Calculated properties

compound  space group  case  theory  remark  result  experiment
8H-zinc(II) sulfide  P6_3mc  -0.8% isotropic strain within the (0001) plane  DFT (PBE)  -  hole mass (harmonic mean over directions) 0.420 m_e; energy relative to the unstrained cell 1.448 meV/atom; mean in-plane stress, positive in tension -1.231 GPa  unstrained ZnS (wurtzite, P63mc): hole mass 0.6 m_e
ordered W0.5Mo0.5Se2  -  ultrathin sheet, uniaxial strain of +1.5% parallel to the shortest primitive vector  GLLB-SC  -  hole mass (harmonic mean over directions) 0.514 m_e  -
YLiTi2O6  Pmn2_1  -  r2SCAN meta-GGA  -  hole mass (harmonic mean over directions) 1.764 m_e  -
WSO6  I4/mmm  P = 7.5 GPa  DFT (PBE)  doubtful  hole mass (harmonic mean over directions) 1.424 m_e  -
Rb3Ca2Cl7  I4/mmm  -  DFT-LDA  -  hole mass (harmonic mean over directions) 2.041 m_e  -
potassium hexabromoselenate(IV)  Fm-3m  +2% axial strain in the [110] direction  PBEsol+D3(BJ)  doubtful  hole mass (harmonic mean over directions) 0.842 m_e  -
CsRbSnBr2Cl4  I-4m2  -  DFT (PBE)  doubtful: the differences between the cells may be largely numerical noise or rounding  hole mass (harmonic mean over directions) 1.620 m_e  -
GaAlO3  C2/m  on the lattice of InAlO3  DFT (PBE)  doubtful  hole mass (harmonic mean over directions) 2.352 m_e  -
ordered Ge0.125Si0.875C  R3m  +1.6% (0001) biaxial strain, out-of-plane dimension fixed  r2SCAN meta-GGA  -  hole mass (harmonic mean over directions) 0.618 m_e; energy relative to the unstrained cell 9.987 meV/atom; mean in-plane stress, positive in tension 9.164 GPa  -
H4NF  P63mc  -  DFT-LDA  doubtful  hole mass (harmonic mean over directions) 5.115 m_e  -
Si2GeO6  C2  uniaxially strained by +1% along [010], zero transverse strain  DFT (PBE)  doubtful  hole mass (harmonic mean over directions) 3.597 m_e  -
cubic SrF2  Fm-3m  -  DFT (PBE)  doubtful  hole mass (harmonic mean over directions) 2.292 m_e  -
HfZrGe2O8  Cm  -  DFT (PBEsol)  doubtful  hole mass (harmonic mean over directions) 5.168 m_e  -
Cu2InAlSe4  P-3m1  +0.75% axial strain in the [11-20] direction  GLLB-SC  -  hole mass (harmonic mean over directions) 0.659 m_e  -
ordered Sc0.5Al0.5N  P3m1  P = 5 GPa  DFT (PBE)  -  hole mass (harmonic mean over directions) 2.147 m_e  -
rock-salt AgCl  Fm-3m  +0.8% biaxial strain in the (111) plane  WC+SOC  doubtful  hole mass (harmonic mean over directions) 0.691 m_e  -